First-principles data

formula & symmetry & case & method & electron affinity (EA) [eV] \\
\hline
Sn$_2$TeSe & - & sheet & PBE & 3.40 \\
Si3GeSn2 & Imm2 & (100) surface, 6.2 Å film, hydrogen-capped & PBEsol & 3.61 \\